Simulation summary

DFT-r2SCAN predicts that Na2Li2HfS2O2 [C2/m] (remark: doubtful) has an electron band mass of 1.01 mₑ.
PBEsol+D3(BJ) gives Cl6InTl [C2, monoclinic] (-1.2% (001) biaxial strain) an electron band mass of 0.96 mₑ.
DFT-r2SCAN predicts that ordered Cd0.4Zn0.6Se0.6Te0.4 [R3m, rhombohedral] (pressure: 1 GPa) has an electron band mass of 0.10 mₑ.
DFT-r2SCAN predicts that ordered Cd0.5Hg0.25Zn0.25S [P1, triclinic] has an electron band mass of 0.13 mₑ.
r²SCAN+D4 gives C8O4Te2 [Pnnm, orthorhombic] an electron band mass of 1.51 mₑ.
MS2 gives InO8ScSe2 [P-3m1, trigonal] an electron band mass of 0.60 mₑ.
r²SCAN+D3(BJ) gives C5H10N10O2 [P-1, triclinic] (pressure: 2 GPa) (remark: doubtful) an electron band mass of 4.73 mₑ.
DFT-r2SCAN predicts that ordered YAgSe0.75S0.25Te [Pm, monoclinic] has an electron band mass of 0.60 mₑ.
DFT-r2SCAN predicts that AlAs4Ga6P3 [Imm2, orthorhombic] has an electron band mass of 0.17 mₑ.
DFT (LDA) gives FeNb2S6 [Cm] (+0.8% uniaxial strain along [010]) an electron band mass of 0.49 mₑ.
DFT-HSE06 predicts that 2H-barium nickel trioxide (+2% biaxial strain in (11-20), no Poisson relaxation) (remark: doubtful) has an electron band mass of 1.38 mₑ.
DFT-PBEsol gives Rb2NaNF6 [Fm-3m] (on the lattice of Cs2NaNF6) an electron band mass of 1.50 mₑ.
DFT-HSE06 gives N3OSc2Ta [Immm, orthorhombic] an electron band mass of 0.25 mₑ.
DFT-HSE06 gives GaIrMgTi [F-43m, cubic] (remark: doubtful) an electron band mass of 1.39 mₑ.
LMBJ predicts that MgB2S4 [I4/m] has an electron band mass of 0.65 mₑ.
DFT-r2SCAN gives BaBiFSe2 [P4/nmm, tetragonal] an electron band mass of 0.16 mₑ.